First-principles data

Calculations on the reaction MoCl5 → MoCl4* + Cl* at a full inhibitor layer of pinacolborane (bound by HBpin → BC6H12O2* + ½ H2; 2.6 per nm²) on clean Mo(110) (1.54 nm² periodic slab model) with r2SCAN+rVV10 (remark: an unconfirmed saddle) yield a Bader charge of the reacting Cl atom at the transition state of -0.65 e.

Calculations on the etch step *WCl3 + *Cl → WCl4(g) (the W is an adatom, and takes Cl from the terrace) on W(110) bearing 5.3 terrace Cl per nm² (in-plane supercell area: 1.13 nm2) with r2SCAN+rVV10 yield a Bader charge of the reacting Cl atom at the transition state of -0.61 e.